DFT results

a-In-Ga-O (cation ratio In:Ga = 1:5), O atom (neighbours Ga at 1.77 Å (which has 4 O), Ga at 1.78 Å (4 O); 3.11 Å from the defect) at interstitial H (charge -1; as H on metal; nearest metals Ga at 1.5 Å, In at 2.5 Å, Ga at 2.8 Å, Ga at 2.9 Å and Ga at 3.2 Å)
functional: HSE06 ΔSCF on r²SCAN geometries
remark: not checked against measurements; a learned potential made the glass; usually not the lowest form at this charge; without the cell's charged background, about 0.2 eV higher per unit of positive charge
O 1s core-level binding energy shift relative to the O average in the defect-free film: -0.55 eV

diamond cubic Si (Fd-3m), Ga on Si's site next to interstitial Mn, charge +1, spin 5/2, about C3v symmetry, nucleus: Si with 4 Si at 2.35 to 2.36 Å, 4.48 Å from the atom with the most spin, mean of 6 alike
functional: r²SCAN on HSE06 geometries
remark: the isotropic part lacks core polarization
isotropic hyperfine constant a(²⁹Si): -1.56 MHz
²⁹Si dipolar hyperfine coupling T (A∥ = a_iso + 2T): -0.24 MHz

bare Al(111), ordered monolayer of the alkyne C14H26 (R-C≡CH → RCC* + ½ H2, R = dodecyl), 3.63 molecules per nm², 1 per cell
functional: rev-vdW-DF2
remark: this kind of calculation missed its lab check; such tilts were far too large
angle between the chain axis and the surface normal: 50 deg

gas-phase protolysis MnCp2 + CH3OH → Mn(CH3O)Cp + CpH
functional: r²SCAN-D4//ωB97X-D3(BJ)
remark: the same calculation in ωB97M-V missed its lab check on activation energies; the saddle lies below the separated products; a ground state's spin is unsure
activation enthalpy at 298 K (from separated reactants, sextet path): 4.6 kJ/mol

zinc-blende ZnS(110), with one H2S for each top Zn, a third of them split into SH and H, band of the Mo-O stretch of O bonded to Mo (the lower in wavenumber of 2 such; one mode per cell) at the reacting site after the step S-H* + MoO2Cl2 → S-MoO2Cl* + HCl, 1.2 nm² cell
functional: r²SCAN+rVV10
remark: not checked against measurements; the product may have lower forms
integrated IR absorption intensity per cell, polarised along the surface normal: 12 km/mol

the gas-phase dissociation Mg(SiMe3)Cl → MgCl + SiMe3
functional: ωB97M-V//ωB97X-D3(BJ)
remark: not checked against measurements
BDE at 0 K: 2.53 eV

reaction Ti(CH3)Cl3* → Ti(CH3)Cl2* + Cl* on Al-terminated γ-TiAl(110) precovered with 8.8 Cl per nm², cell cross-section 1.37 nm^2
functional: harmonic transition-state theory on r²SCAN+rVV10//rev-vdW-DF2
remark: the same calculation in rev-vdW-DF2 missed its lab check on clean surfaces' barriers; the surface itself rearranges; the layer rearranges into a lower form than its reference; an adsorbed state may be short-lived; counts from the reactant's rearranged layer; the top may be too high, as its layer is in a higher form than the reactant's; the search may have missed a lower arrangement of the layer; may include a further rebuilding of the surface; the layer is metastable; only an estimate, as no saddle converged; the slab's lower magnetic state isn't used; may be too fast, as any rise to the separated fragments isn't counted
log10 of the forward rate constant in s⁻¹ at 200 °C: -18.6
log10 of the forward rate constant in s⁻¹ at 300 °C: -13.6
log10 of the forward rate constant in s⁻¹ at 400 °C: -10.1

amorphous Al2O3 with 7.2 OH per nm², N atom (in NH; bonded to H, and to O of the surface; accepting an H bond from O) of reacted atomic N (turned into NH (with H from the slab, on O)), coverage 0.90 per nm²
functional: PBEsol ΔSCF on r²SCAN+rVV10 geometries
remark: its lab check passed, but had no case like this; one small patch, and a learned potential made the glass; the surface is metastable, as it has a lower form; other products may be lower; less sure, as electrons probably drifted into a level that the hole pulls down; about the mean of a spin-split line
BE(N 1s) relative to E_vac of the surface prior to adsorption (single-line experimental calibration): 405.15 eV

GaN(10-10) terminated by one OH per top Ga and one H per top N, loaded with 8.1 HCl/nm², removal of one surface atom as GaCl3(g), 0.99 nm^2 surface supercell
functional: RPBE//r²SCAN+rVV10
remark: not checked against measurements; a rebuilt layer, which a real surface needn't reach; an upper bound
energy required for removal at the least strongly held site found, any ligands being taken from the surface: 0.02 eV

the reaction Rh(acac)(cod)* → Rh(acac)* + cod* on Rh(211) precovered with 11.2 B per nm², 1.78 nm² cell, acac: acetylacetonate, cod: 1,5-cyclooctadiene
functional: harmonic transition-state theory on optB88-vdW//rev-vdW-DF2
remark: the same calculation in rev-vdW-DF2 missed its lab check on clean surfaces' barriers; the surface itself rearranges; the barrier may be far too high, as the path may not begin at the reactant's lowest pose; DFT didn't follow the whole path; may be too fast, as any rise to the separated fragments isn't counted
log10 of the forward rate constant in s⁻¹ at 200 °C: 4.9
log10 of the forward rate constant in s⁻¹ at 300 °C: 6.4
log10 of the forward rate constant in s⁻¹ at 400 °C: 7.5

HCl-modified AlN(0001) (2.0 HCl adsorbed per nm², top Al initially 75% NH2-capped and 25% NH3-capped), reaction HCl(g) → HCl(surface, split or whole), 1.00 nm^2 surface supercell
functional: rev-vdW-DF2//r²SCAN+rVV10
remark: not checked against measurements; a rebuilt layer, which a real surface needn't reach; the polar slab has an unscreened field
mean differential reaction energy over the range from zero to this coverage: -1.47 eV
avg. reaction energy, initial coverage 1.0 nm⁻², final coverage as stated: -1.57 eV

the aqueous cleavage of the Si-N bond of Si(SiH3)3-NHSiH3 (a cluster model of silicon-rich nitride) by OH⁻, 3 further explicit waters, etchant at 1 mol/L, associative path
functional: ωB97M-V/SMD//B3LYP-D4
remark: this method missed its lab check
electronic energy change on forming the reactant complex from the isolated reactants: -31.7 kJ mol⁻¹
electronic energy of the first transition state (Si-O bond formation) relative to the separated reactants: -37.0 kJ mol⁻¹
E_elec rel. to isolated reactants (INT, adduct): -60.5 kJ mol⁻¹
relative electronic energy of transition state 2 (Si-N scission and H transfer, separated reactants as zero): -10.1 kJ mol⁻¹
electronic energy of the product complex relative to the isolated reactants: -90.4 kJ mol⁻¹